Compound & Space group & System & Functional & Remark & ²⁹Si HFC A$_{xx}$ (principal value of smallest magnitude) [MHz] & Median-magnitude eigenvalue of A(²⁹Si) [MHz] & Largest-magnitude principal value of the ²⁹Si hyperfine tensor [MHz] \\
\hline
4H-carborundum & P6$_{3}$mc, no. 186 & vanadium substituting for Si paired with F substituting for C, 4H polytype, charge 0, spin 1, on the hexagonal site of Si and the quasi-cubic site of C, about Cs symmetry, nucleus: Si with 4 C at 1.85 to 1.91 Å, 3.07 Å from the atom with the most spin, mean of 2 alike & HSE & the isotropic part lacks core polarization & -10.7 & -11.1 & -13.4 \\